Calculated properties

Calculations on the iron interstitial (Fe_i) in m-HfO2 (charge 0, spin 1, about C1 symmetry, nucleus: Hf with 7 O at 2.10 to 2.24 Å and 1 Fe at 2.73 Å, 2.73 Å from the atom with the most spin) with HSE06 hybrid DFT (remark: hardly checked against measurements for such a metal; the orbital term is left out, and may be large; the isotropic part lacks core polarization) yield a smallest-magnitude principal value of the ¹⁷⁷Hf hyperfine tensor of -0.13 MHz, a hafnium-177 hyperfine interaction tensor eigenvalue with the middle absolute value of 1.71 MHz and a principal component of A(¹⁷⁷Hf) with the largest absolute value of -6.84 MHz.